Simulation summary

formula, space group, theory, result
CuS3V, "Pnma, #62", r2SCAN, electric field gradient Vzz at Cu -4.07 ×10²¹ V/m²; EFG asymmetry parameter η at the Cu site 0.74; magnitude of CQ(Cu) 21.6 MHz; highest nuclear quadrupole resonance frequency of copper 11.8 MHz; electric field gradient Vzz at V -4.57 ×10²¹ V/m²; EFG asymmetry parameter η at the V site 0.10
F8TeZn2, "C2/m, #12", r2SCAN, electric field gradient Vzz at Zn -2.64 ×10²¹ V/m²; EFG asymmetry parameter η at the Zn site 0.70; magnitude of CQ(Zn) 7.79 MHz; highest nuclear quadrupole resonance frequency of zinc 2.17 MHz; electric field gradient Vzz at Te 5.39 ×10²¹ V/m²; EFG asymmetry parameter η at the Te site 0.47
Fr2HfSe3, Cmcm, r2SCAN+rVV10, electric field gradient Vzz at Fr -11.7 ×10²¹ V/m²; EFG asymmetry parameter η at the Fr site 0.84; electric field gradient Vzz at Hf 8.65 ×10²¹ V/m²; EFG asymmetry parameter η at the Hf site 0.77; magnitude of CQ(Hf) 705 MHz; highest nuclear quadrupole resonance frequency of hafnium 141 MHz
CaLaAl2, Amm2, r2SCAN, electric field gradient Vzz at Ca -0.52 ×10²¹ V/m²; EFG asymmetry parameter η at the Ca site 0.94; magnitude of CQ(Ca) 0.514 MHz; highest nuclear quadrupole resonance frequency of calcium 0.100 MHz; electric field gradient Vzz at La 1.31 ×10²¹ V/m²; EFG asymmetry parameter η at the La site 0.41
HoPS4 (holmium thiophosphate), "I4_1/acd, #142", r2SCAN, electric field gradient Vzz at P 0.48 ×10²¹ V/m²; EFG asymmetry parameter η at the P site 0.62
Na3NiMn3S8, R-3m, r2SCAN, electric field gradient Vzz at Na -0.67 ×10²¹ V/m²; EFG asymmetry parameter η at the Na site 0.14; magnitude of CQ(Na) 1.69 MHz; highest nuclear quadrupole resonance frequency of sodium 0.848 MHz; electric field gradient Vzz at Ni 3.24 ×10²¹ V/m²; EFG asymmetry parameter η at the Ni site 0.25
MnP2SrW, "I-4m2, #119", r2SCAN, electric field gradient Vzz at Sr -4.33 ×10²¹ V/m²; EFG asymmetry parameter η at the Sr site 0.00; magnitude of CQ(Sr) 31.9 MHz; highest nuclear quadrupole resonance frequency of strontium 5.32 MHz; electric field gradient Vzz at W 9.71 ×10²¹ V/m²; EFG asymmetry parameter η at the W site 0.00
FFr2I, "P4/nmm, #129", r2SCAN+rVV10, electric field gradient Vzz at I -2.05 ×10²¹ V/m²; EFG asymmetry parameter η at the I site 0.00; magnitude of CQ(I) 34.2 MHz; highest nuclear quadrupole resonance frequency of iodine 10.3 MHz; electric field gradient Vzz at F -0.29 ×10²¹ V/m²; EFG asymmetry parameter η at the F site 0.00
Br6Rb3Ti, "P2_1/c, #14", r2SCAN+U+rVV10, electric field gradient Vzz at Ti 8.43 ×10²¹ V/m²; EFG asymmetry parameter η at the Ti site 0.16; magnitude of CQ(Ti) 50.4 MHz; highest nuclear quadrupole resonance frequency of titanium 10.8 MHz
Pt5GaSn, P4/mmm, r2SCAN, electric field gradient Vzz at Ga -1.24 ×10²¹ V/m²; EFG asymmetry parameter η at the Ga site 0.00; magnitude of CQ(Ga) 5.11 MHz; highest nuclear quadrupole resonance frequency of gallium 2.56 MHz; electric field gradient Vzz at Sn -8.49 ×10²¹ V/m²; EFG asymmetry parameter η at the Sn site 0.00
AgAmRaTe3, "Cmcm, #63", r2SCAN+rVV10, electric field gradient Vzz at Ag -1.69 ×10²¹ V/m²; EFG asymmetry parameter η at the Ag site 0.23; electric field gradient Vzz at Ra -2.83 ×10²¹ V/m²; EFG asymmetry parameter η at the Ra site 0.76
Ni3PdY4, "Pm, #6", r2SCAN, electric field gradient Vzz at Pd 5.78 ×10²¹ V/m²; EFG asymmetry parameter η at the Pd site 0.90; magnitude of CQ(Pd) 92.3 MHz; highest nuclear quadrupole resonance frequency of palladium 24.8 MHz
Ba2MnO6Sn, "Fm-3m, #225", r2SCAN+U, electric field gradient Vzz at Ba 0.016 ×10²¹ V/m²; EFG asymmetry parameter η at the Ba site 0.00; magnitude of CQ(Ba) 0.093 MHz; highest nuclear quadrupole resonance frequency of barium 0.046 MHz; electric field gradient Vzz at Mn -0.011 ×10²¹ V/m²; EFG asymmetry parameter η at the Mn site 0.00
C2Si2U3, "I4/mmm, #139", r2SCAN, electric field gradient Vzz at Si 1.02 ×10²¹ V/m²; EFG asymmetry parameter η at the Si site 0.55; electric field gradient Vzz at C 0.26 ×10²¹ V/m²; EFG asymmetry parameter η at the C site 0.91
NbZr, "P4/nmm, #129", r2SCAN, electric field gradient Vzz at Zr -2.06 ×10²¹ V/m²; EFG asymmetry parameter η at the Zr site 0.00; magnitude of CQ(Zr) 8.77 MHz; highest nuclear quadrupole resonance frequency of zirconium 2.63 MHz; electric field gradient Vzz at Nb 5.31 ×10²¹ V/m²; EFG asymmetry parameter η at the Nb site 0.00
W5RuPt4, P4/mmm, r2SCAN, electric field gradient Vzz at Ru 1.20 ×10²¹ V/m²; EFG asymmetry parameter η at the Ru site 0.00; magnitude of CQ(Ru) 13.3 MHz; highest nuclear quadrupole resonance frequency of ruthenium 4.00 MHz
AgPSr, "P-6m2, #187", r2SCAN, electric field gradient Vzz at P -3.97 ×10²¹ V/m²; EFG asymmetry parameter η at the P site 0.00
GaNi3Y2, "P6_3/mmc, #194", r2SCAN, electric field gradient Vzz at Y 1.16 ×10²¹ V/m²; EFG asymmetry parameter η at the Y site 0.00; electric field gradient Vzz at Ni 1.33 ×10²¹ V/m²; EFG asymmetry parameter η at the Ni site 0.78; magnitude of CQ(Ni) 5.23 MHz; highest nuclear quadrupole resonance frequency of nickel 2.87 MHz
GaTiVO6, P42nm, r2SCAN, electric field gradient Vzz at Ga 2.96 ×10²¹ V/m²; EFG asymmetry parameter η at the Ga site 0.47; magnitude of CQ(Ga) 12.2 MHz; highest nuclear quadrupole resonance frequency of gallium 6.33 MHz; electric field gradient Vzz at Ti -1.32 ×10²¹ V/m²; EFG asymmetry parameter η at the Ti site 0.57
Al2CuMn, "P4/mmm, #123", r2SCAN, electric field gradient Vzz at Mn 4.43 ×10²¹ V/m²; EFG asymmetry parameter η at the Mn site 0.00; magnitude of CQ(Mn) 35.3 MHz; highest nuclear quadrupole resonance frequency of manganese 10.6 MHz; electric field gradient Vzz at Cu 0.98 ×10²¹ V/m²; EFG asymmetry parameter η at the Cu site 0.00
B5O10YZn, "P2_1/c, #14", r2SCAN, electric field gradient Vzz at Y -12.5 ×10²¹ V/m²; EFG asymmetry parameter η at the Y site 0.54; electric field gradient Vzz at Zn 4.62 ×10²¹ V/m²; EFG asymmetry parameter η at the Zn site 0.52; magnitude of CQ(Zn) 13.6 MHz; highest nuclear quadrupole resonance frequency of zinc 3.90 MHz
AlSnZn, "P4/nmm, #129", r2SCAN, electric field gradient Vzz at Zn -1.71 ×10²¹ V/m²; EFG asymmetry parameter η at the Zn site 0.00; magnitude of CQ(Zn) 5.04 MHz; highest nuclear quadrupole resonance frequency of zinc 1.51 MHz; electric field gradient Vzz at Al 0.90 ×10²¹ V/m²; EFG asymmetry parameter η at the Al site 0.00
Cu2F7Rb, "C2/c, #15", r2SCAN, electric field gradient Vzz at Rb -1.63 ×10²¹ V/m²; EFG asymmetry parameter η at the Rb site 0.66; magnitude of CQ(Rb) 5.26 MHz; highest nuclear quadrupole resonance frequency of rubidium 2.82 MHz; electric field gradient Vzz at Cu -26.5 ×10²¹ V/m²; EFG asymmetry parameter η at the Cu site 0.02
GeMg3Ni2, "Fd-3m, #227", r2SCAN, electric field gradient Vzz at Mg -1.37 ×10²¹ V/m²; EFG asymmetry parameter η at the Mg site 0.16; magnitude of CQ(Mg) 6.58 MHz; highest nuclear quadrupole resonance frequency of magnesium 1.96 MHz; electric field gradient Vzz at Ni -3.02 ×10²¹ V/m²; EFG asymmetry parameter η at the Ni site 0.00